Calculated properties

1. Ni2Pt4Ge3 (Amm2, #38): PET-OMat-S (machine-learned potential) energy of formation -0.36 eV per atom
2. Re2NbHf (C2/m, #12): DFT-r2SCAN density of states within about 0.2 eV of the Fermi level 0.498 states/eV per atom, mean Fermi velocity 6.353 10⁵ m/s
3. Cr3Si (Fm-3m, #225), (110) in-plane biaxial strain of +3%, no out-of-plane cell relaxation: revPBE (remark: doubtful) theoretical band gap 0.00 eV [measured: unstrained Cr3Si (A15, Pm-3n): band gap = 0 eV (metallic, no gap)]
4. TiO2 (Pbcn, #60), fixed GeO2 cell: r2SCANh theoretical smallest direct gap 3.967 eV [measured: unstrained TiO2 (anatase, I41/amd): smallest direct gap = 3.5 eV]
5. Ga3Y (Pm-3m, #221), fixed ScGa3 cell: DFT-r2SCAN (remark: without LO-TO splitting) top optical phonon 254 cm⁻¹
6. calcite-type AlBO3, +1.5% equibiaxial strain in (0001): vdW-DF-C09 energy relative to the unstrained cell 6.719 meV/atom, mean in-plane stress, positive in tension 8.327 GPa
7. anti-NiAs-type NbN: DFT-PBEsol density of states within about 0.2 eV of the Fermi level 0.208 states/eV per atom, mean Fermi velocity 4.517 10⁵ m/s
8. ScTeCl, 2D sheet, +3.6% in-plane uniaxial strain perpendicular to the shortest lattice vector: DFT-r2SCAN energy relative to the unstrained cell 1.154 meV/atom, uniaxial stress, positive in tension 0.227 N/m
9. TaYBa2F12 (C222, #21): PET-MAD-S 1.6 (machine-learned potential) (remark: without LO-TO splitting) top optical phonon 627 cm⁻¹
10. ordered Hf0.5Zr0.5N (P-3m1, #164): DFT-r2SCAN density of states within about 0.4 eV of the Fermi level 0.242 states/eV per atom
11. Ca3CoO4F (I4/mcm): PBE+U lattice constant a 6.421 Å, lattice constant c 11.13 Å
12. NbVO5 (Cm), at 16 GPa: B3LYP theoretical band gap 3.18 eV